Simulation summary

crystal; symmetry; system; theory; remark; result
interstitial oxygen near the SiO2-on-Si0.75Ge0.25(001) interface, Si0.75Ge0.25 strained to Si; -; 2.4 Å into the amorphous SiO2 from interface 1, bonded to 2 Si at charge 0, bonded to 2 Si at charge -2, Fermi level at the VBM of Si0.75Ge0.25, against O2 molecules; r2SCAN; "one site in one model; the defect moves or rebonds away from this site; its depth differs with its charge; not checked against measurements"; E_form(q = -1) 0.96 eV
α-alumina; R-3c, No. 167; defect pair of Ca substituting for Al and C substituting for Al, charge +1, spin 1/2, about C1 symmetry, nucleus: Al with 6 O at 1.84 to 1.97 Å, 3.85 Å from the atom with the most spin; PBEsol on HSE06 geometries; "a lower, rearranged state exists; the isotropic part lacks core polarization"; "isotropic ²⁷Al HFCC 10.1 MHz; ²⁷Al anisotropic hyperfine constant b (A∥ = a + 2b) 3.75 MHz"
silicon (100) surface in the 2×1 reconstruction with one hydrogen atom at each end of every dimer; -; etch step (*Si)2(*SiH)Si• + ClF3(g) → (*Si)2(*SiH)SiF + ClF2(g) (the dangling bond taking F from ClF3), 1.18 nm² surface cell; r²SCAN+rVV10; "a structure isn't fully relaxed; its k-points omit Γ, so the gap may be too wide"; "highest occupied orbital energy ε_HOMO of the slab relative to E_vac (post-step, any volatile product removed) -5.44 eV; lowest unoccupied orbital energy ε_LUMO of the slab relative to E_vac (post-step, any volatile product removed) -3.79 eV"
Al–N bond cleavage in AlCl2(H2O)-NHAl(OH)2(H2O) (a cluster model of AlN) by OH⁻ in aqueous solution; -; extra explicit H2O: 3, etchant: 1 mol/L, reaction type: hydrolysis; r²SCAN-D4/SMD//B3LYP-D4; "this method missed its lab check; the metal has fewer neighbors than in many solids, so may react far more easily than its film; the metal may hold too few waters; ωB97M-V's barriers on metals are below measured ones; forms with a further bridge, which can be much lower, were left out"; "ΔG‡ at 25 °C (maximum rise in G from the reactants or any prior minimum) 37.2 kJ/mol; log10 of the per-bond transition state theory rate in s⁻¹ at 25 °C in 1 M etchant 6.3"
CaMgSi2O6 glass; -; reaction Mg-O + NH3 → Mg-NH2 + H-O of one molecule with one Mg-O bond, a single representative Mg–O bond, 1.99 Å, whose attacked Mg has 5 O nearest neighbours and whose leaving O has 1 Si, 1 Mg and 1 Ca at angles of 101° and 114° to it; r²SCAN+rVV10; "this method missed its lab check on reaction energies; a learned potential made the glass; other bonds change too; the search is unsure in glasses with a metal; the product is barely a minimum"; "ΔrG at 25 °C and gas partial pressures of 1 bar each 2.36 eV; ΔrG at 400 °C and gas partial pressures of 1 bar each 2.99 eV; ΔrG at 900 °C and gas partial pressures of 1 bar each 3.77 eV"
sphalerite-type ZnO with Mn occupying 25% of the cation sublattice; -; zero stress, one Zn36Mn12O48 special quasirandom structure (SQS); r²SCAN+rVV10; an electronic state is unsure; "effective coordination of Zn atoms 4.0; mean bond distance of Zn to its bonded neighbours 1.969 Å; effective coordination of Mn atoms 4.0; mean bond distance of Mn to its bonded neighbours 2.033 Å; effective coordination of O atoms 4.0; mean bond distance of O to its bonded neighbours 1.983 Å"
amorphous In-Zn oxide (In:Zn = 5:1); -; "O atom (of a hydroxyl; neighbours In at 2.20 Å (which has 6 O), In at 2.23 Å (6 O), In at 2.29 Å (6 O); H at 0.995 Å; 1.0 Å from the defect) at interstitial H (charge +1; as a hydroxyl; nearest metals In at 2.6 Å, In at 2.7 Å, In at 2.7 Å, In at 2.8 Å and In at 3.0 Å), 1 eV broadening, energy scale calibrated to ZnO's measured peak"; LAK with a full core hole on r²SCAN geometries; "such values missed their lab check; a learned potential made the glass"; "rising-edge energy at 0.25 Mb in the O K-edge absorption spectrum 533.55 eV; E_centroid (O K-edge XAS, 528–548 eV) 539.15 eV; position of the 1st of 2 absorption peaks at the O K edge 535.2 eV; O K-edge absorption peak energy (2nd of 2 peaks) 539.2 eV"
luzonite Ga3AlAs4; -; Pd substituting for Ga, ordered alloy, chemical potentials referenced to the elemental phases; rev-vdW-DF2 with HSE06 band edges; not checked against measurements; "formation energy ΔEf with the Fermi level at the center of the bandgap 1.92 eV; preferred defect charge q with the electron chemical potential at mid-gap -1 e"
wurtzite AlN; P63mc; Li on Al's site next to S on N's site, charge 0, spin 1/2, about Cs symmetry, nucleus: Al with 4 N at 1.89 to 1.90 Å, 1.89 Å from the atom with the most spin; HSE06; the isotropic part lacks core polarization; "aluminum-27 A-tensor principal value closest to zero -24.4 MHz; ²⁷Al principal hyperfine constant Aii (middle in magnitude) -26.2 MHz; ²⁷Al principal hyperfine constant Aii (largest in magnitude) -26.8 MHz"
ligand substitution [Zr(OH)2(H2O)6]²⁺ + C2H5NO2 ⇄ [Zr(C2H4NO2)(OH)(H2O)4]²⁺ + 3 H2O in aqueous medium; -; ligand, in any protonation state: acetohydroxamate; ωB97M-V/C-PCM//B3LYP-D4 with no outer waters; not checked against measurements, and ωB97M-V/SMD's mean absolute error on binding constants is 9.3 log units; decimal logarithm of the equilibrium constant K at 25 °C 12.3
m-zirconia; -; Pt substituting for Zr, net spin moment: 1 μB for charge -3, 0 μB for charge -4, metastable defect configuration for charge -4; HISS; "one charge is never the lowest (negative U); it has rearranged away from the named sites"; "mass-weighted lattice relaxation ΔQ between the -3 and -4 charge states 5.48 amu^½ Å; maximum ionic displacement between the -3 and -4 charge states 0.33 Å"
HfCl4 + HBr → HfBrCl3 + HCl (gas-phase protonolysis); -; -; CCSD(T)//ωB97X-D3(BJ); the same calculation in ωB97M-V missed its lab check on transition metals' reaction enthalpies; molar reaction enthalpy ΔrH at T = 298 K -0.5 kJ/mol
rocksalt-structured ZnO with substitutional Al (4.17% of cation sites) and charge-compensating cation vacancies (2.08% of cation sites); -; zero stress, one Zn45Al2O48 special quasirandom structure (SQS); HSE06 on r²SCAN+rVV10 geometries; not checked against measurements; "valence band edge relative to the wurtzite VBM, with levels aligned at the anions -0.30 eV; lowest unoccupied level relative to that of the wurtzite phase, aligned at the anions 0.27 eV"
hydroxylated rutile SnO2(110), with 4.7 terminal OH and 4.7 bridging OH per nm²; -; ordered monolayer of the silanetriol C12H28O3Si (O-H* + R-Si(OH)3 → O-Si(OH)2R* + H2O, R = dodecyl), molecular coverage 3.11 nm⁻², 2 per periodic cell; rev-vdW-DF2; "this kind of calculation missed its lab check; sensitive to the slab's thickness; such tilts were far too large; the silanes aren't cross-linked"; mean θ_tilt (tail axis to surface normal) 56 °
bare β-Ga2O3(010); -; "surface Ga atom (bonded to 5 O; 1.7 Å below the adsorbate-free surface's top heavy atom) beside reacted AlMe2Cl (split into CH3AlCl (on Ga and O) and CH3 (on Ga)), coverage 0.73 per nm²"; r²SCAN on r²SCAN+rVV10 geometries; "the surface is metastable, as it has a lower form; other products may be lower"; "Bader atomic charge q(Ga) in the electronic ground state 1.94 e; Q_Bader of Ga (final state, incl. core-hole charge) 2.31 e"
the reaction TiBr4* → TiBr3* + Br* on Si-terminated C54-TiSi2(111) precovered with 3.7 N(CH3)2 per nm²; -; 1.36 nm² cell; harmonic transition-state theory on r²SCAN+rVV10//rev-vdW-DF2; "the same calculation in rev-vdW-DF2 missed its lab check on clean surfaces' barriers; the surface itself rearranges; the layer rearranges into a higher form than its reference, and a lower one may exist; the barrier may be far too high, as the top wasn't joined to the reactant; no saddle, as the path falls straight to the products; may be too fast, as any rise to the separated fragments isn't counted"; base-10 logarithm of the reaction probability per incident gas molecule at 300 °C, if not blocked by the layer -10.1
the reactant complex of the gas-phase abstraction Ga(C2H5)3 + F → Ga(C2H4)(C2H5)2 + HF; -; doublet; ωB97X-D3(BJ); -; "S − S(separated reactants) at 298 K and 1 bar -103.5 J/(mol K); additional inter-reactant Ga–F bond distance 1.80 Å; Mayer bond order (MBO) of the additional Ga–F bond linking the reactants 0.88; Hirshfeld charge of the first reactant fragment 0.35 e; α minus β electron population on the first reactant's atoms 0.98"
the gas-phase addition WOCl4 + H2S → W(OH)(SH)Cl4; -; -; ωB97M-V//ωB97X-D3(BJ); -; "Eckart transmission coefficient for the highest-energy transition state at 100 °C 3.4; Eckart transmission coefficient for the highest-energy transition state at 200 °C 2.1; Eckart transmission coefficient for the highest-energy transition state at 300 °C 1.6; Eckart transmission coefficient for the highest-energy transition state at 400 °C 1.4"
initial complex formed between PtF6 and CH3OH in the gas phase before protolytic cleavage to Pt(CH3O)F5 and HF; -; triplet electronic state; ωB97X-D3(BJ); -; "S − S(separated reactants) at 298 K and 1 bar -126.8 J/(mol K); Hirshfeld charge of the first reactant fragment -0.44 e; α minus β electron population on the first reactant's atoms 1.00"
bare Mo(110) surface; -; "band of the rock of CH3 bonded to three Mo (mixed with the torsion of CH3 bonded to three Mo; the lower in wavenumber of 2 such; one mode per cell) at the reacting site after the step AlMe2(OiPr) → AlMe(OiPr)* + Me*, cell area 1.1 nm²"; r²SCAN+rVV10; "not checked against measurements; the product may have lower forms"; absolute IR intensity A per cell (E-field perpendicular to the surface) 0.0 km/mol
clean (-111)-oriented monoclinic HfO2 surface; -; "surface Hf atom (bonded to 7 O, and to S of the adsorbate; 1.5 Å below the adsorbate-free surface's top heavy atom) beside reacted MeSH (split into CH3S (on Hf) and H (on O)), areal coverage of 0.76 per square nanometer"; HSE06 ΔSCF on r²SCAN+rVV10 geometries; "its lab check passed, but had no case like this; other products may be lower; less sure for a transition metal in a compound"; Hf 4f7/2 CLS relative to the substrate component 0.10 eV
single palladium adatom on the bare NiSi(010) surface indexed in the Pnma setting with b as the smallest lattice parameter; -; -; RPBE; "the same calculation in r2SCAN+rVV10 missed its lab check on metal adatoms; the thin slab distorts; the surface is metastable, as it has a lower form"; E_ads (vs. isolated atom, negative = bound) -4.034 eV
4H-silicon carbide; P63mc, No. 186; defect pair of S substituting for C and B substituting for C, lowest-energy structure taken separately for each charge; DD-r²SCAN; not checked against measurements; "V_rel (q = +1, EF = VBM) 14.3 Å3; relaxation volume for q = +1, EF at the CBM 14.8 Å3; dΔE_f/dε for (001) in-plane biaxial strain (positive in tension), q = +1, εF = 0 at the VBM -426 meV/%; rate of change of the formation energy with uniaxial-stress tensile strain along [100], q = +1, Fermi energy at the valence band edge, lowest value over orientations -171 meV/%; strain coefficient of the formation energy (tension positive) for uniaxial loading along [100] with free lateral relaxation, most positive over orientations, charge +1, Fermi level at EV -169 meV/%"
the reaction HCOOH* → HCOO* + H* on Ru(10-15) precovered with 2.2 tmm per nm²; -; 1.35 nm² cell, tmm: trimethylenemethane; harmonic transition-state theory on optB88-vdW//rev-vdW-DF2; "the same calculation in rev-vdW-DF2 missed its lab check on clean surfaces' barriers; the layer rearranges into a lower form than its reference; an adsorbed state may be short-lived; the layer has a lower arrangement that the search missed; the barrier may be too high, as the path starts above the reactants' lowest state; counts from the reactant's rearranged layer; the top may be too high, as its layer is in a higher form than the reactant's; the search may have missed a lower arrangement of the layer"; "log10 of the forward rate coefficient in s⁻¹ at 200 °C 8.5; log10 of the forward rate coefficient in s⁻¹ at 300 °C 9.5; log10 of the forward rate coefficient in s⁻¹ at 400 °C 10.1"
Re; P63/mmc; interstitial C, most stable site, C next to 6 Re, C taken from diamond; RPBE on rescaled r²SCAN geometries; the same calculation in r2SCAN missed its lab check on heats of solution; E_sol (no ZPE) 0.17 eV
hexagonal gallium nitride; P63mc, No. 186; primary knock-on nitrogen atom, wurtzite-type, 192-atom supercell at 0 K, recoil atom 4-fold coordinated by Ga, launched along [-0.37 1 -0.63 0.32], 20° from head-on with a bonding partner, Ga atom 1.8 Å along the launch line and 0.7 Å off it; r²SCAN molecular dynamics; -; "maximum PKA displacement at a recoil energy of 11.9 eV 1.32 Å; maximum PKA displacement at a recoil energy of 14.3 eV 1.27 Å; maximum PKA displacement at a recoil energy of 17.2 eV 1.71 Å; maximum PKA displacement at a recoil energy of 20.6 eV 2.47 Å; maximum PKA displacement at a recoil energy of 24.8 eV 3.01 Å; maximum PKA displacement at a recoil energy of 27.1 eV 3.26 Å"
F-43m AlAs with [C_As] = 1.4×10²¹ cm⁻³ (6.25% of As sites); -; without spin-orbit coupling, periodic arrangement of neutral dopant atoms, undoped bulk r2SCAN cell dimensions; HSE06 on r²SCAN geometries; not checked against measurements; penetration of the Fermi level into the valence band of the impurity-free host with as many holes in a uniform negative background 0.241 eV
amorphous Ga-Zn mixed oxide with a molar Ga-to-Zn ratio of 1:2; -; "Zn atom (bonded to 4 O; 3.91 Å from the defect) at an O vacancy holding one H (charge +1; as H on metal; the missing O was bonded to 4 Zn; nearest metals Zn at 1.7 Å, Zn at 2.0 Å, Zn at 2.2 Å, Zn at 2.7 Å and Zn at 3.2 Å)"; HSE06 on r²SCAN geometries; "such values missed their lab check; a learned potential made the glass"; ⁶⁷Zn quadrupole coupling C_Q (eQV_zz/h) 25.4 MHz
amorphous Ga-Zn oxide (Ga:Zn = 2:1); -; "Ga atom (bonded to 4 O; 3.51 Å from the defect) at an O vacancy (charge +2; the missing O was bonded to 2 Ga and 1 Zn; nearest metals Zn at 1.9 Å, Ga at 1.9 Å, Ga at 3.0 Å, Zn at 3.3 Å and Ga at 3.5 Å)"; HSE06 on r²SCAN geometries; "such values missed their lab check; a learned potential made the glass; the sign means little, as η is near 1"; gallium-71 quadrupolar coupling C_Q 17.4 MHz
cleavage of the Si-O bond of Si(OH)2-O by H2O assisted by NH3 in aqueous solution, ring Si(OH)2O(SiH2O)4 (cluster model of SiO2); -; 3 additional explicit H₂O, etchant at 1 mol L⁻¹, associative reaction path; PBE0-D3(BJ)/SMD//B3LYP-D4; this method missed its lab check; "ΔG‡ at 25 °C (maximum rise in G from the reactants or any prior minimum) 60.9 kJ/mol; log10 of the per-bond transition state theory rate in s⁻¹ at 25 °C in 1 M etchant 2.1"
the reaction SiClCH3* → SiCH3* + Cl* on Si-terminated Mo5Si3(110); -; -; harmonic transition-state theory on rev-vdW-DF2; this method missed its lab check on barriers; "log10 of the forward rate coefficient in s⁻¹ at 200 °C 5.2; log10 of the forward rate coefficient in s⁻¹ at 300 °C 6.5; log10 of the forward rate coefficient in s⁻¹ at 400 °C 7.5; 300 °C reverse rate constant per site at unit coverages, log10(k/s⁻¹) 3.2"
hexagonal molybdenum monocarbide; P-6m2, No. 187; Cr substituting for Mo, element-rich limits at μi = μi(pure element) or where a vacancy formation energy reaches zero, other compounds neglected; r2SCAN; not checked against measurements; "dissolution energy of Cr from bulk Cr (Mo-rich) 1.00 eV; dissolution energy of Cr from bulk Cr (C-rich) 0.57 eV"